| compound | symmetry | case | method | remark | surface energy per unit area [J/m2] |
|---|---|---|---|---|---|
| AgCrHfS4 (103) surface | Imma, no. 74 | - | r²SCAN | may be polar | 0.77 |
| GdFe2SiC (112) surface | Cmcm, no. 63 | - | r²SCAN | - | 1.71 |
| Li3Sr2Ge5 (211) surface | Ibam, no. 72 | - | r²SCAN | - | 0.63 |
| V2SiC (10-10) surface | P63/mmc, no. 194 | - | r²SCAN | - | 2.05 |
| Zr2PtAl3 (10-14) surface | R-3m, no. 166 | - | r²SCAN | - | 1.99 |
| Mo2RuB2 (021) surface | Pnnm, no. 58 | - | r²SCAN | - | 3.19 |
| CdInAsTe | R3m | (01-15) surface | r²SCAN | - | 0.51 |
| LiIn | Fd-3m | (110) surface | PBEsol | - | 0.57 |
| A15 Ta3Au | Pm-3n | (310) surface | r²SCAN | - | 2.61 |
| Ti8Sb (01-12) surface | R-3, no. 148 | - | r²SCAN | - | 1.74 |
| Fe3Pd13 | P4/mmm | (100) surface | r²SCAN | - | 1.81 |
| Sc3GeSe2 | Immm | (010) surface | r²SCAN | - | 0.67 |